Calculated properties

BiLa₂SbTe₂ (No. 115), neutral Bi_Te, supercell size: 24 atoms
functional: r2SCAN
average outward movement of the atoms coordinating the defect site: 0.049 angstrom
maximum host-atom displacement Δr_max: 0.075 angstrom

VPd14Al (P4/mmm), neutral Pd vacancy (site 2 of 5), 32-atom cell
functional: r2SCAN
average outward movement of the atoms coordinating the defect site: -0.038 angstrom
maximum host-atom displacement Δr_max: 0.056 angstrom

SnGe₇Se₇Te (No. 25), neutral Vac_Se (site 1 of 5), supercell size: 32 atoms
functional: r2SCAN
remark: doubtful: the cell's symmetry or starting geometry may have kept it from a lower structure
average outward movement of the atoms coordinating the defect site: -0.031 angstrom
maximum host-atom displacement Δr_max: 0.171 angstrom

B₈N₃P₄As (No. 25), neutral B_As, supercell size: 64 atoms
functional: r2SCAN
average outward movement of the atoms coordinating the defect site: -0.217 angstrom
maximum host-atom displacement Δr_max: 0.256 angstrom

Nb2WReSe8 (Pmm2), neutral Se vacancy (site 3 of 4), 24-atom cell
functional: r2SCAN+rVV10
average outward movement of the atoms coordinating the defect site: 0.019 angstrom
maximum host-atom displacement Δr_max: 0.130 angstrom

BiLaTe (No. 62), neutral Bi_Te, supercell size: 24 atoms
functional: r2SCAN
average outward movement of the atoms coordinating the defect site: -0.009 angstrom
maximum host-atom displacement Δr_max: 0.105 angstrom

AlTi₄AsN₂ (No. 187), neutral Al_Ti (site 1 of 2), supercell size: 32 atoms
functional: r2SCAN
average outward movement of the atoms coordinating the defect site: -0.084 angstrom
maximum host-atom displacement Δr_max: 0.084 angstrom

Heusler GaRu₂V, neutral vanadium-on-Ga antisite defect, supercell size: 32 atoms
functional: r2SCAN
average outward movement of the atoms coordinating the defect site: -0.036 angstrom
maximum host-atom displacement Δr_max: 0.036 angstrom